Computed values

Ba4Sr3LaO8 in #139 | r2SCAN+rVV10 | mass per unit volume 5.89 g/cm3 | energy relative to the most stable decomposition products 88 meV/atom | cohesive energy 5.49 eV per atom | electronic DOS g(EF) 0.16 per eV per atom
ZrSnN2 in R3m | HSE06 hybrid DFT | ΔHf -0.64 eV per atom
NaNbTe2 in #187 | HSE06 hybrid DFT | theoretical E_gap 0.69 eV
RbLiO in #11 | HSE06 hybrid DFT | ΔHf -1.37 eV per atom
AlOCl in Pmmn | r2SCAN+rVV10 | bulk modulus B 54 GPa
layered perovskite Sr2TiO4, spin-paired calculation | r2SCAN meta-GGA | mass per unit volume 5.01 g/cm3 | cohesive energy 6.15 eV per atom [observed: Sr2TiO4 (I4/mmm): density 4.7 g/cm³]
Ag7MgAl7TcF32 in #1 | r2SCAN meta-GGA | shear modulus μ 34 GPa | Young's modulus of elasticity 87 GPa
IrSiS in P21/c | r2SCAN+rVV10 | shear modulus μ 119 GPa | Young's modulus of elasticity 294 GPa
In3Se4S in #1 | r2SCAN+rVV10 | ΔHf -0.56 eV per atom
CsTa4W5GaBi4 in #123 | a learned potential, on a structure that the potential relaxed and DFT didn't | V_MLIP (MLIP-relaxed geometry, not DFT-relaxed) 23.43 Å³/atom | energy of formation ΔEf from a machine-learned interatomic potential at the geometry optimized with that potential rather than DFT 0.067 eV per atom | ΔE_MLIP vs. competing phases (MLIP-relaxed, not DFT-relaxed) 266 meV/atom
Nb2Mo2O11 in #2 | HSE06 hybrid DFT | theoretical direct band gap 3.23 eV
Cu12Ga in #148, slab: large | r2SCAN meta-GGA | r²SCAN ΔE_ads(H) -0.36 eV | r²SCAN ΔE_ads(S) -1.39 eV | difference in adsorption energies (H minus S) at the r²SCAN level 1.02 eV
Cu5Ga3Te6I2 in #217 | r2SCAN+rVV10 | net magnetic moment μ 0.00 μB/atom
(100) PtCuAs4 surface in #14, slab: large | r2SCAN meta-GGA | r²SCAN ΔE_ads(O) 1.08 eV | ΔE_OH* (r2SCAN) 0.07 eV | E_ads(O) − E_ads(OH) (r²SCAN) 1.02 eV
YBiTe3 in #148 | r2SCAN+rVV10 | mass per unit volume 6.20 g/cm3 | energy relative to the most stable decomposition products 96 meV/atom | cohesive energy 3.76 eV per atom [observed: YBiTe3 (Bi2Te2S type, R-3m): density 6.78 g/cm³ (directly measured density)]
Ti9W2O24 in #12 | r2SCAN+U | mass per unit volume 4.67 g/cm3 | energy relative to the most stable decomposition products 14 meV/atom
TiSn3O8 in P2/c | r2SCAN+rVV10 | ΔHf -2.29 eV per atom
Pb2Bi23MnThTeSe18S3 in #1 | r2SCAN+rVV10 | ΔHf -0.45 eV per atom
(104) VCo3Si6 surface in #116, spin-paired calculation | r2SCAN meta-GGA | surface energy 1.24 J/m²
(102) SmCu2Si2 surface in #139 | r2SCAN meta-GGA | surface energy 1.56 J/m²
PbCdO3·H2O in Amm2 | r2SCAN meta-GGA | bulk modulus B 84 GPa
LiYO2 in #62 | r2SCAN meta-GGA | shear modulus μ 64 GPa | Young's modulus of elasticity 165 GPa
Sc3GeN2 in P63/mmc | r2SCAN meta-GGA | net magnetic moment μ 0.00 μB/atom
NiPSe in #198 | r2SCAN meta-GGA | ΔHf -0.32 eV per atom